Calculated properties

Task: estimate the r²SCAN+rVV10 with HSE06 band edges result for the MoSTe/Bi2Se3 vdW heterojunction (remark: unreliable, as it has next to no gap).
Answer: electron barrier from the lower sheet into the upper 1.77 eV

Task: estimate the r²SCAN+rVV10 result for Re(0001) on rutile-type SnO2(110) (remark: this method failed a lab check: a work of adhesion's change between two substrates).
Answer: work of separation 1.94 J/m², work of adhesion (at most twice the metal's surface energy) 1.94 J/m² and contact angle 113 degrees

Q: What does r²SCAN+rVV10 with HSE06 band edges give for P63/mmc Ru(10-10) on F-43m TiNiSn(100) (remark: this method failed a lab check: a barrier's change between two metals on one substrate)?
A: The electron barrier is 0.234 eV and the hole barrier is 0.361 eV.

Q: What does r²SCAN+rVV10 give for rhombohedral Zr3O(11-23) grown on cubic GaSb(100)?
A: The shortest distance across is 2.77 Å and the interface dipole is -0.264 eV.

Task: estimate the r²SCAN+rVV10, without spin-orbit coupling, averaged at 300 K, over all directions result for tetragonal ordered CdTe0.5Se0.5 in P-4m2, #115.
Answer: mean hole mass 0.60 mₑ

Task: estimate the r2SCAN meta-GGA result for hexagonal Ti3GaN2 in P63/mmc, #194.
Answer: computed band gap 0.00 eV

Q: What does r²SCAN+rVV10 give for Pm-3m YAg(110) on Pnma ScAlO3(001) (remark: this method failed a lab check: work of separation)?
A: The work of separation is 2.22 J/m².

Q: What does HSE06 with r²SCAN's spin-orbit shift give for the Mo0.75W0.25S2/In2Se3-tet vdW heterojunction?
A: The computed lower sheet's gap is 1.50 eV and the computed upper sheet's gap is 2.06 eV.

Task: estimate the r²SCAN+rVV10 result for C15 YRh2(110) grown on β-Ba2TiO4(10-1).
Answer: shortest distance across 2.16 Å and interface dipole 2.00 eV

Task: estimate the r2SCAN meta-GGA result for orthorhombic SnNb5 in Cmmm, #65.
Answer: density 8.72 g/cm³, energy above competing phases 28 meV/atom, cohesive energy 6.03 eV/atom and states at Fermi level 0.82 per eV per atom

Q: What does r2SCAN meta-GGA give for pyroxene-type GaBiO3?
A: The formation energy is -1.69 eV per atom.

Task: estimate the r²SCAN+rVV10 result for orthorhombic Ag3Sn(100) grown on hexagonal ScAl3C3(0001) (remark: this method failed a lab check: work of separation).
Answer: work of separation 1.68 J/m²

Q: What does r²SCAN+rVV10 give for hexagonal Na3P(0001) grown on cubic BaSnO3(110), lattice match 2?
A: The work of separation is 0.910 J/m², the shortest distance across is 2.22 Å and the interface dipole is -1.75 eV.

Task: estimate the HSE06 with spin–orbit coupling result for In0.25Al0.1875Ga0.5625As/In0.1875Al0.25Ga0.5625As0.75Sb0.25 on a (001) GaAs substrate.
Answer: electron barrier from the first layer into the second 0.161 eV, hole barrier from the first layer into the second -0.341 eV, computed first layer's gap 1.26 eV and computed second layer's gap 1.08 eV

Q: What does r2SCAN meta-GGA give for rock-salt ScC in Fm-3m?
A: The formation energy is -0.25 eV per atom.

Q: What does HSE06 with spin–orbit coupling give for In0.5625Al0.4375As0.3125Sb0.6875/In0.5625Al0.4375Sb on a (001) In0.5625Al0.4375As0.3125Sb0.6875 substrate?
A: The electron barrier from the first layer into the second is 0.345 eV, the hole barrier from the first layer into the second is -0.207 eV, the computed first layer's gap is 0.799 eV and the computed second layer's gap is 0.937 eV.

Q: What does r²SCAN+rVV10 give for Pd(111) on rock salt-type BaO(001) (remark: this method failed a lab check: a work of adhesion's change between two substrates)?
A: The work of separation is 1.13 J/m², the work of adhesion (at most twice the metal's surface energy) is 1.13 J/m² and the contact angle is 114 degrees.

Q: What does r²SCAN+rVV10 with HSE06 band edges give for cubic TlBr(110)/tetragonal La2O2Te(101)?
A: The valence offset (film less substrate) is -1.06 eV and the conduction offset (film less substrate) is -1.83 eV.

Task: estimate the r²SCAN+rVV10 result for F-43m InSb(110) on Fm-3m SrO(100).
Answer: work of separation 0.426 J/m², shortest distance across 2.19 Å and interface dipole 2.01 eV

Q: What does HSE06 hybrid DFT give for anti-Ruddlesden–Popper Ca4As2O?
A: The complexity factor of the holes in HSE06 is 1.3, the hole mass in HSE06, in the lightest direction is 0.60 mₑ, the hole mass in HSE06, in the heaviest direction is 0.66 mₑ, the least vertical distance from the holes' band to the next, near its edge, in HSE06 is 0.02 eV, the assured complexity factor of the holes in HSE06 is 1.3 and the assured density-of-states mass of the holes in HSE06 is 0.75 mₑ.

Task: estimate the r²SCAN+rVV10 with HSE06 band edges result for P-1 In4Sn3O12(001) on Pnma BaCu2S2(001).
Answer: valence offset (film less substrate) -2.73 eV and conduction offset (film less substrate) -1.98 eV

Task: estimate the r²SCAN+rVV10 result for fcc Pt(100) grown on orthorhombic RuAs2(101) (remark: this method failed a lab check: work of separation).
Answer: work of separation 3.47 J/m²

Task: estimate the r²SCAN+rVV10 result for cubic Rb2S(110) grown on tetragonal CuGaS2(110).
Answer: work of separation 0.882 J/m², shortest distance across 2.23 Å and interface dipole -2.77 eV

Task: estimate the r²SCAN+rVV10 result for HfO2(010) (Pbca) grown on cubic ZrO2(110), lattice match 2.
Answer: work of separation 2.16 J/m², shortest distance across 1.97 Å and interface dipole 2.31 eV